Computed values

compound & space group & functional & result & measured \\
\hline
manaksite (KNaMnSi4O10) & - & r2SCAN+U & D_calc 2.73 g/cm³; ΔE vs. competing phases -9 meV atom⁻¹ & density = 2.73 g/cm³ (manaksite, measured specific gravity) \\
lutetium cadmium tin oxide Lu2CdSnO6 & R3 & DFT-r2SCAN & r2SCAN electronic dielectric constant 4.13 & - \\